Simulation summary

Compound & Space group & Case & Method & Calculated smallest valence-to-conduction band gap at the same k-point [eV] \\
\hline
W3CrO12 & Cm & at 10 GPa & HSE06 & 2.216 \\